{"formula": "FrUCl6", "sg": "R-3m", "xc": "HSE06", "calculated band gap [eV]": 3.57}
{"formula": "In2Ta3Cl9", "sg": "#12", "xc": "HSE06", "calculated band gap [eV]": 1.67}
{"formula": "MgHgSn2As4", "sg": "I-4", "xc": "HSE06", "calculated band gap [eV]": 0.45}
{"formula": "Li3YBi2", "sg": "P-3m1", "xc": "HSE06", "calculated band gap [eV]": 0.09}